Simulation summary

r2SCAN+rVV10 with HSE06 band edges predicts that orthorhombic NaMgF3(010)/orthorhombic CaTiO3(010) has a valence band lineup (NaMgF3 measured from CaTiO3) of -3.87 eV and a conduction band lineup (NaMgF3 measured from CaTiO3) of 1.82 eV. r2SCAN+rVV10 with HSE06 band edges gives Fm-3m BaTe(100) on I4/mcm Ba3SiO5(001) a valence band lineup (BaTe measured from Ba3SiO5) of 0.446 eV and a conduction band lineup (BaTe measured from Ba3SiO5) of -2.45 eV. r2SCAN+rVV10 with HSE06 band edges predicts that P42/mnm SnO2(110) on R-3m SrNiF6(10-10) has a valence band lineup (SnO2 measured from SrNiF6) of 2.27 eV and a conduction band lineup (SnO2 measured from SrNiF6) of 1.29 eV. r2SCAN+rVV10 with HSE06 band edges gives hexagonal GaN(11-20)/rhombohedral ZnSnF6(01-12) a valence band lineup (GaN measured from ZnSnF6) of 2.53 eV and a conduction band lineup (GaN measured from ZnSnF6) of -0.594 eV. r2SCAN+rVV10 with HSE06 band edges gives cubic AlAs(110)/cubic BN(110) a valence band lineup (AlAs measured from BN) of 1.85 eV and a conduction band lineup (AlAs measured from BN) of -1.96 eV. r2SCAN+rVV10 with HSE06 band edges predicts that cubic GaAs(110)/rhombohedral BaTiO3(11-20) has a valence band lineup (GaAs measured from BaTiO3) of 3.55 eV and a conduction band lineup (GaAs measured from BaTiO3) of 1.19 eV. r2SCAN+rVV10 with HSE06 band edges predicts that tetragonal ZnF2(100)/tetragonal MgSb2O6(001), lattice match 2 has a valence band lineup (ZnF2 measured from MgSb2O6) of -1.43 eV and a conduction band lineup (ZnF2 measured from MgSb2O6) of 1.45 eV. r2SCAN+rVV10 with HSE06 band edges predicts that hexagonal InN(0001)A/monoclinic V2O5(001) has a valence band lineup (InN measured from V2O5) of 1.04 eV and a conduction band lineup (InN measured from V2O5) of -1.11 eV. r2SCAN+rVV10 with HSE06 band edges predicts that Fm-3m NaCl(100) on I-4 ZnIn2Te4(001), fit 2 has a valence band lineup (NaCl measured from ZnIn2Te4) of -3.17 eV and a conduction band lineup (NaCl measured from ZnIn2Te4) of 2.07 eV. r2SCAN+rVV10 with HSE06 band edges gives orthorhombic SrCO3(101)/tetragonal ZrO2(100), lattice match 2 a valence band lineup (SrCO3 measured from ZrO2) of -0.564 eV and a conduction band lineup (SrCO3 measured from ZrO2) of 0.146 eV. r2SCAN+rVV10 with HSE06 band edges predicts that cubic NaCl(110)/rhombohedral KPrO2(10-14) (remark: 4f levels left out) has a valence band lineup (NaCl measured from KPrO2) of -1.60 eV and a conduction band lineup (NaCl measured from KPrO2) of 0.0629 eV. r2SCAN+rVV10 with HSE06 band edges gives monoclinic LuNbO4(010)/tetragonal TeO2(110) a valence band lineup (LuNbO4 measured from TeO2) of -1.42 eV and a conduction band lineup (LuNbO4 measured from TeO2) of -0.340 eV. r2SCAN+rVV10 with HSE06 band edges predicts that rhombohedral RbLuS2(0001)/cubic SrTiO3(100) has a valence band lineup (RbLuS2 measured from SrTiO3) of 2.85 eV and a conduction band lineup (RbLuS2 measured from SrTiO3) of 2.75 eV. r2SCAN+rVV10 with HSE06 band edges gives tetragonal KAlF4(001)/orthorhombic NaAlF4(010) a valence band lineup (KAlF4 measured from NaAlF4) of 0.268 eV and a conduction band lineup (KAlF4 measured from NaAlF4) of 0.674 eV. r2SCAN+rVV10 with HSE06 band edges gives cubic NaCl(100)/monoclinic SrNb2O6(011) a valence band lineup (NaCl measured from SrNb2O6) of 0.0111 eV and a conduction band lineup (NaCl measured from SrNb2O6) of 2.19 eV. r2SCAN+rVV10 with HSE06 band edges predicts that Fm-3m HfO2(110) on Pnma P2O5(100) has a valence band lineup (HfO2 measured from P2O5) of 5.46 eV and a conduction band lineup (HfO2 measured from P2O5) of 3.29 eV.